amorphous In-Ga-Zn-O (In:Ga:Zn = 2:1:2), Zn atom (bonded to 4 O at 1.89 to 2.06 Å), defect-free, quenched sample 5 / LAK on r²SCAN geometries (remark: such values missed their lab check; a learned potential made the glass) / C_Q(⁶⁷Zn) -24.6 MHz
a-Ga-Zn-O (cation ratio Ga:Zn = 1:5), Zn atom (bonded to 4 O; 3.09 Å from the defect) at interstitial H (charge -1; as a hydroxyl; nearest metals Zn at 2.3 Å, Zn at 2.4 Å, Zn at 2.6 Å, Ga at 2.6 Å and Zn at 2.6 Å) / HSE06 on r²SCAN geometries (remark: such values missed their lab check; a learned potential made the glass; metals trap two of the electrons, and in HSE06 such forms are almost never as stable as charge +1; includes a lasting rearrangement of the glass; the sign means little, as η is near 1) / C_Q(⁶⁷Zn) -13.1 MHz
a-In-Zn-O (cation ratio In:Zn = 1:5), Zn atom (bonded to 3 O and 1 H; to 4 O without the defect; 1.69 Å from the defect) at an O vacancy holding one H (charge +1; as H on metal; the missing O was bonded to 4 Zn; nearest metals Zn at 1.9 Å, Zn at 2.0 Å, Zn at 2.2 Å, Zn at 2.3 Å and Zn at 2.7 Å) / DFT-r2SCAN (remark: such values missed their lab check; a learned potential made the glass) / C_Q(⁶⁷Zn) 8.4 MHz / quadrupolar asymmetry parameter η_Q 0.81
a-In-Zn-O (cation ratio In:Zn = 2:1), Zn atom (bonded to 4 O; to 5 O without the defect; 2.34 Å from the defect) at an O vacancy (charge 0; the missing O was bonded to 3 In and 1 Zn; nearest metals In at 1.7 Å, In at 2.2 Å, Zn at 2.3 Å, In at 2.7 Å and Zn at 3.4 Å) / HSE06 on r²SCAN geometries (remark: such values missed their lab check; a learned potential made the glass; it may ionize in a larger cell) / C_Q(⁶⁷Zn) 28.2 MHz
amorphous In-Ga-Zn-O (In:Ga:Zn = 1:3:6), Zn atom (neighbours O at 1.93, 2.03 and 2.32 Å; H at 1.62 Å; nearest metal Zn at 2.79 Å; 1.62 Å from the defect) at interstitial H (charge -1; as H on metal; nearest metals Zn at 1.6 Å, Zn at 1.8 Å, Ga at 2.5 Å, Zn at 3.1 Å and Zn at 3.3 Å) / DFT-r2SCAN (remark: such values missed their lab check; a learned potential made the glass; usually not the lowest form at this charge) / C_Q(⁶⁷Zn) 31.3 MHz / quadrupolar asymmetry parameter η_Q 0.67
a-In-Zn-O (cation ratio In:Zn = 5:1), Zn atom (bonded to 5 O at 1.98 to 2.36 Å), defect-free, quenched sample 6 / LAK on r²SCAN geometries (remark: such values missed their lab check; a learned potential made the glass) / C_Q(⁶⁷Zn) -25.0 MHz
a-Ga-Zn-O (cation ratio Ga:Zn = 1:2), Zn atom (bonded to 4 O at 1.91 to 2.01 Å), defect-free, quenched sample 3 / r²SCAN with semicore states (remark: such values missed their lab check; a learned potential made the glass) / C_Q(⁶⁷Zn) 13.2 MHz
a-In-Zn-O (cation ratio In:Zn = 1:1), Zn atom (neighbours O at 1.99, 2.00 and 2.06 Å; H at 1.66 Å; nearest metal Zn at 2.91 Å; 1.66 Å from the defect) at an O vacancy with one H 2.2 Å away (charge -1; as H on metal; the missing O was bonded to 2 In and 1 Zn; the metals nearest to the vacant site are Zn at 1.7 Å, In at 1.7 Å, In at 1.9 Å, Zn at 3.1 Å and Zn at 3.5 Å) / DFT-r2SCAN (remark: such values missed their lab check; a learned potential made the glass; it may ionize in a larger cell; metals trap two of the electrons, and in HSE06 such forms are almost never as stable as charge +1) / C_Q(⁶⁷Zn) 11.7 MHz / quadrupolar asymmetry parameter η_Q 0.73
amorphous In-Ga-Zn oxide (In:Ga:Zn = 5:1:6), Zn atom (bonded to 5 O; 3.65 Å from the defect) at an O vacancy with one H 2.0 Å away (charge -1; as H on metal; the missing O was bonded to 1 In, 1 Ga and 1 Zn; the metals nearest to the vacant site are Zn at 1.6 Å, Ga at 1.7 Å, In at 2.3 Å, Zn at 3.4 Å and In at 3.4 Å) / LAK on r²SCAN geometries (remark: such values missed their lab check; a learned potential made the glass; it may ionize in a larger cell; metals trap two of the electrons, and in HSE06 such forms are almost never as stable as charge +1) / C_Q(⁶⁷Zn) -14.9 MHz
a-In-Zn-O (cation ratio In:Zn = 1:3), Zn atom (bonded to 5 O at 1.96 to 2.16 Å), defect-free, quenched sample 6 / LAK on r²SCAN geometries (remark: such values missed their lab check; a learned potential made the glass) / C_Q(⁶⁷Zn) 26.0 MHz
InGaZnO₄ in a low-density amorphous state at 4.75 g/cm³, Zn atom (bonded to 4 O; 3.38 Å from the defect) at two interstitial H from a split H2 (charge 0; as one H on metal and a hydroxyl; the metals nearest to either H are In at 1.7 Å, Zn at 2.4 Å, Zn at 2.4 Å, In at 2.8 Å and Zn at 3.4 Å) / HSE06 on r²SCAN geometries (remark: such values missed their lab check; a learned potential made the glass; the structure isn't a minimum in HSE06) / C_Q(⁶⁷Zn) 28.3 MHz
amorphous In-Ga-Zn-O (In:Ga:Zn = 3:2:1), Zn atom (bonded to 5 O at 1.90 to 2.18 Å), defect-free, quenched sample 8 / LAK on r²SCAN geometries (remark: such values missed their lab check; a learned potential made the glass) / C_Q(⁶⁷Zn) 8.9 MHz